First-principles data

- RbScInTe₃ (space group #11): r2SCAN+rVV10 DOS at EF 0.34 per eV per atom